Computed values

Calculations on P substituting for Ge (site 1 of 3) in Si6Ge5C (space group Cm) (20% P) with r2SCAN meta-GGA yield a lattice constant a of 6.437 Å, a lattice constant b of 11.17 Å, a lattice constant c of 6.452 Å, a mean distance from the doped site to its 4 nearest neighbours of 2.296 Å and a change in volume per atom of -3.207 %.